DFT results

GdAl2 (Fd-3m); rVV10; bulk modulus B_0: 78 GPa [lab value: bulk modulus = 78 GPa]